First-principles data

| Crystal | Symmetry | Theory | Result |
|---|---|---|---|
| rhombohedral Ge2 Se3 | #166 | r2SCAN+rVV10 | germanium 4s density of states at the Fermi energy per eV per germanium atom 0.30; germanium 4p density of states at the Fermi energy per eV per germanium atom 0.088; selenium 4p density of states at the Fermi energy per eV per selenium atom 0.44 |
| tetragonal Al1 Ge1 V1 | #129 | r²SCAN | vanadium 3d density of states at the Fermi energy per eV per vanadium atom 1.21; aluminum 3p density of states at the Fermi energy per eV per aluminum atom 0.15; germanium 4s density of states at the Fermi energy per eV per germanium atom 0.015; germanium 4p density of states at the Fermi energy per eV per germanium atom 0.074 |